[GGA-PBEsol] In7GaP5Sb3 [No. 160], under biaxial strain of -0.75% in the (0001) plane: volume = 27.6 Å³/atom
[PET-OMAD-S (machine-learned potential)] TiRuAl5 [P4/mmm]: volume = 15.9 Å³/atom